[r²SCAN] amorphous Ga-Zn oxide (Ga:Zn = 5:1), Ga atom (bonded to 4 O; 3.85 Å from the defect) at an O vacancy holding two H (charge +2; as one H on metal and a hydroxyl; the missing O was bonded to 2 Ga and 1 Zn; nearest metals Ga at 1.8 Å, Ga at 2.1 Å, Zn at 2.5 Å, Ga at 2.9 Å and Ga at 3.1 Å) (remark: not checked against measurements; a learned potential made the glass; without the cell's charged background, about 0.2 eV higher per unit of positive charge; with the core hole its sign may differ): initial-state Ga 1s binding-energy shift (relative to its element's mean in the defect-free film) = 0.55 eV, initial-state Ga 1s binding-energy shift (relative to the same atom without the defect) = 0.02 eV
[r²SCAN on HSE06 geometries] ZB GaAs, gold on the gallium site, charge +1, spin 3/2, about C3v symmetry, nucleus: As with 4 Ga at 2.45 to 2.46 Å, 6.21 Å from the atom with the most spin, mean of 3 alike (remark: the ground state is unsure; the isotropic part lacks core polarization; in a test radical the isotropic part was over 25% off the all-electron value): isotropic ⁷⁵As hyperfine coupling a = 13.1 MHz, axial ⁷⁵As hyperfine coupling b (A∥ = a + 2b) = 4.54 MHz